{"formula": "rearranged form of fluorinated wurtzite ZnO(10-10), with F, after adsorbing 1.5 HF per nm²", "case": "removal of one surface atom as ZnF2(g), 1.34 nm² cell", "xc": "rev-vdW-DF2//r²SCAN+rVV10", "remark": "not checked against measurements; a rebuilt layer, which a real surface needn't reach; an upper bound", "removal energy (at the easiest site found, with any ligands taken from the surface) [eV]": 2.44}
{"formula": "carbon at the asymmetric Σ75 (3 -4 0)/(2 -11 10) grain boundary with 52.2° misorientation in body-centered cubic tungsten", "case": "lowest-energy configuration found, 2.66 solute atoms/nm²", "xc": "GGA-PBEsol", "remark": "not checked against measurements", "segregation energy from its most stable site in bulk W (negative if bound) (mean per solute atom) [eV]": -2.61}
{"formula": "chlorinated m-HfO2(-111) with 9.2 Cl/nm²", "case": "ligand transfer Cl* + BBr3 → Br* + BClBr2, which hands Br to a top Hf atom (originally bonded to 4 O and 3 Cl), lateral cell area of 1.31 nm²", "xc": "r²SCAN+rVV10", "remark": "includes the strain of a crowded layer", "zero-point correction to the activation barrier (from the adsorbed state) [eV]": 0.00, "zero-point correction to the transition-state energy (relative to the separated reactants) [eV]": 0.01, "zero-point correction to the adsorption energy before reaction [eV]": 0.01}
{"formula": "amorphous Al2O3 surface with an OH density of 7.2 nm⁻²", "case": "reaction TiCl4 → TiCl3* + Cl*, lateral cell area: 1.11 nm²", "xc": "r²SCAN+rVV10", "remark": "an unconfirmed saddle; one patch of a glass that a learned potential made; other bonds change too; the saddle may be that of another motion; the slab has a lower form", "Ti-O distance at the transition state (a bond that the reaction forms) [Å]": 2.09, "Cl-Al distance at the transition state (a bond that the reaction forms) [Å]": 2.17, "Ti-Cl distance at the transition state (a bond that the reaction breaks) [Å]": 3.40, "lower bound on the transition state's imaginary frequency [cm-1]": 20}
{"formula": "H-covered InP(001)-2×2", "case": "reaction AsH3(g) + H* → AsH2* + H2(g) (exchange with a surface group; the molecule's H atom bonds to the surface group's H atom, and the rest of the molecule stays on the surface) at a surface P atom, one H on each dimer, 1.39 nm² cell", "xc": "transition-state theory on RPBE//r²SCAN+rVV10", "remark": "not checked against measurements", "log10 of the rate of crossing the barrier in s⁻¹ (from the gas at 1 Torr, per free site, 400 °C)": -9.2, "log10 of the rate of crossing the barrier in s⁻¹ (from the gas at 1 Torr, per free site, 550 °C)": -7.1, "log10 of the rate of crossing the barrier in s⁻¹ (from the gas at 1 Torr, per free site, 700 °C)": -5.5}
{"formula": "amorphous oxide with a metal composition of In:Ga:Zn = 10:1:1", "case": "O atom (bonded to 4 In at 2.08 to 2.26 Å), non-defective cell, melt-quench realization 2", "xc": "LAK on r²SCAN geometries", "remark": "such values missed their lab check; a learned potential made the glass", "quadrupole coupling C_Q of ¹⁷O [MHz]": -2.80}
{"formula": "third transition state in the aqueous cleavage of the Si-O bond of SiF3-OB(OH)2 (a cluster model of borosilicate glass) by HF", "case": "3 further explicit waters, etchant at 1 mol/L, associative path; at this point: H transfer", "xc": "ωB97M-V/SMD//B3LYP-D4", "Si-O Wiberg bond order (bond to the leaving group)": 0.45, "intrinsic atomic orbital charge on the central Si [e]": 2.00, "intrinsic atomic orbital charge on the leaving O [e]": -0.76}
{"formula": "gas-phase reaction InCl2(OEt) → InHCl2 + MeCHO", "xc": "ωB97M-V//PBE0-D3(BJ)", "remark": "not checked against measurements", "reaction enthalpy at 298 K [kJ/mol]": 69.1, "Gibbs energy of reaction at 298 K and 1 bar [kJ/mol]": 20, "Gibbs energy of reaction at 500 K and 1 bar [kJ/mol]": -16, "Gibbs energy of reaction at 700 K and 1 bar [kJ/mol]": -52}